Calculated properties

We ran r2SCAN+rVV10 on a NiAs-type CoAs(10-10) slab and found that its surface energy σ is 1.52 J m-2. When the (010) surface of GdB [Cmcm] is calculated with r2SCAN+rVV10, the surface energy σ is 0.91 J m-2. When an orthorhombic Ti₄GeN₂(130) slab [Cmcm] is calculated with r2SCAN, the surface energy σ is 1.57 J m-2. When the (011) surface of Ag3Sb4Te8 [P2/m] is calculated with r2SCAN+rVV10, the surface energy σ is 0.12 J m-2.